DFT results

Ag3TaSSe3 (R3m), neutral S vacancy, 32-atom cell, from the pure elements by r2SCAN => E_form 2.58 eV
PbGe4O9 (#5), neutral vacancy on the O sublattice (site 5 of 5), 28-atom cell, chemical potentials of the pure elements by HSE06 (remark: doubtful: it includes the strain energy of another functional's geometry) => E_form 3.93 eV
Mg4Au2In (#166), neutral vacancy on the Mg sublattice (10-fold site), 28-atom cell, chemical potentials of the pure elements by r2SCAN => E_form 0.53 eV
Hg2NbF6 (P-31m), neutral Hg vacancy, 27-atom cell, from the pure elements by HSE06 (remark: doubtful: it includes the strain energy of another functional's geometry) => E_form 0.16 eV
Ti2FeRh5B2 (P4/mbm), neutral Fe-on-Ti antisite, 40-atom cell, from the pure elements by r2SCAN => E_form 1.70 eV
SrPdAg4 (#216), neutral vacancy on the Ag sublattice, 24-atom cell, chemical potentials of the pure elements by r²SCAN+rVV10 => E_form 0.76 eV
SiP (#164), neutral vacancy on the Si sublattice, 36-atom supercell, P-rich conditions by LDA (remark: doubtful: it includes the strain energy of another functional's geometry) => E_form 2.10 eV
HfNb2VN4 (#156), neutral vacancy on the N sublattice (next to 3 Hf, 1 N and 3 V), 32-atom cell, chemical potentials of the pure elements by MS-PBEl (remark: doubtful: it includes the strain energy of another functional's geometry) => E_form 2.44 eV
Sr5Ga2Sn (#69), neutral vacancy on the Sn sublattice, 32-atom cell, chemical potentials of the pure elements by HSE06 (remark: doubtful: it includes the strain energy of another functional's geometry) => E_form 2.43 eV
YCuAl2 (C2/m), neutral Cu vacancy (site 1 of 2), 36-atom cell, from the pure elements by MACE-MPA-0 (machine-learned potential) => E_form 1.67 eV
Hf4O (#148), neutral vacancy on the Hf sublattice (14-fold site), 30-atom supercell, O-rich conditions by r²SCAN+D3(BJ)-ATM (remark: doubtful: it includes the strain energy of another functional's geometry) => E_form 1.51 eV
InSe2, neutral vacancy on the Se sublattice (next to 3 In) in a sheet, 24-atom supercell, In-rich conditions by HSE06 (remark: doubtful: it includes the strain energy of another functional's geometry) => E_form 1.44 eV
CdZn3S2Te2 (#6), neutral Te-on-Cd antisite, 32-atom cell, chemical potentials of the pure elements by PBEsol => E_form 2.27 eV
La12Y3Sc (#123), neutral Y-on-La antisite (site 3 of 5), 32-atom cell, chemical potentials of the pure elements by PBEsol => E_form 0.03 eV
HfAuAg (#107), neutral H in an interstitial position, 27-atom cell, chemical potentials of the pure elements by PBEsol => E_form -0.01 eV
Zr3TaS8 (#166), neutral vacancy on the S sublattice (next to 1 Ta and 2 Zr), 24-atom cell, chemical potentials of the pure elements by rVV10 => E_form 3.81 eV
HfZrBi (#107), neutral Zr-on-Bi antisite, 27-atom cell, chemical potentials of the pure elements by r2SCAN => E_form 1.32 eV
Ti2Ir2CoCuAl2 (P-4m2), neutral Co-on-Ir antisite (site 1 of 2), 32-atom cell, from the pure elements by PBEsol => E_form 0.81 eV
SnGeSe2 (#8), neutral interstitial Se, 48-atom cell, chemical potentials of the pure elements by vdW-DF3-opt1 (remark: doubtful: it includes the strain energy of another functional's geometry) => E_form 2.02 eV
Sc2Zr2Ag (#139), neutral vacancy on the Ag sublattice, 25-atom cell, chemical potentials of the pure elements by LDA (remark: doubtful: it includes the strain energy of another functional's geometry) => E_form 1.71 eV
LaY2Ga6 (#162), neutral La-on-Y antisite, 27-atom cell, chemical potentials of the pure elements by r2SCAN => E_form -0.04 eV
Ni7Ge4 (#187), neutral Ni-on-Ge antisite (10-fold site), 33-atom supercell, Ni-rich conditions by r2SCAN => E_form -0.35 eV
Pt2GeSn (Pmmn), neutral Pt-on-Sn antisite, 32-atom cell, from the pure elements by PET-OMat-S (machine-learned potential) => E_form 1.39 eV
GaAl7As4Sb4 (R3m), neutral Ga-on-Al antisite (site 6 of 7), 48-atom cell, from the pure elements by r²SCAN+D3(BJ)-ATM (remark: doubtful: it includes the strain energy of another functional's geometry) => E_form 0.05 eV